Task: estimate the r2SCAN+rVV10//rev-vdW-DF2 result for the reaction Ru(chd)(CO)2* → Ru(chd)(CO)* + CO* on Ru(10-15) (chd: 1,3-cyclohexadiene) (remark: the same calculation in rev-vdW-DF2 missed its lab check).
Answer: activation energy (E_a) relative to the adsorbed reactant state 0.14 eV

Task: estimate the HSE06 (relaxed in HSE06) result for oxygen vacancy (V_O) in amorphous indium zinc oxide with In:Zn = 5:1 (174-atom model no. 3, E_F = E_CBM, chemical potential from ½O2) (remark: a learned potential made the glass; not checked against measurements; corrected for the glass's own relaxation).
Answer: lowest defect formation energy over all sites, charge state +2 0.98 eV and lowest defect formation energy over all sites, charge state 0 2.18 eV

Q: What does r2SCAN+rVV10 give for a 3-atom Pt cluster on the bare TaC(100) surface (most stable structure located, not reacted with the substrate) (remark: this method missed its lab check)?
A: The energy gain per atom on clustering of isolated adatoms (positive if clustering is favourable) is 0.47 eV, the E_detach (one atom to an isolated adatom) is 0.70 eV, the E/atom above the bulk metal is 0.57 eV and the energy released per atom on forming the adsorbed cluster from free gas-phase atoms (positive if exothermic) is 5.54 eV.

Task: estimate the r2SCAN+rVV10 result for the reaction MeSH → SMe* + H* (by S-H scission, on the surface's metal atoms; MeSH = methanethiol) on clean (100) surface of TiN (simulation cell cross-section 1.16 nm²) (remark: a structure isn't fully relaxed).
Answer: q_Bader of the reacting S atom at the transition state -0.30 e and q_Bader of the reacting H atom at the transition state -0.21 e